When a neutral missing Ga atom (site 3 of 3) in Ga$_{4}$IrPd$_{3}$Y$_{2}$ [#115] (30 atoms per supercell) is calculated with DFT-r2SCAN, the density of states within about 0.4 eV of the Fermi level is 0.506 states/eV per atom. We ran DFT-PBEsol on a neutral missing C atom in CHf$_{2}$N$_{3}$Nb$_{2}$ [#10] (32 atoms per supercell) and found that its density of states within about 0.4 eV of the Fermi level is 0.383 states/eV per atom. We ran DFT-PBEsol on Al substituting for V in V3Co [Pm-3n] (1 in 24) and found that its density of states within about 0.4 eV of the Fermi level is 0.973 states/eV per atom. We ran DFT-r2SCAN on CoPt$_{2}$Zr [#123] and found that its density of states within about 0.4 eV of the Fermi level is 0.397 states/eV per atom, its spin polarisation near the Fermi level is -55.76 % and its largest spin moment on one atom is 1.341 μB.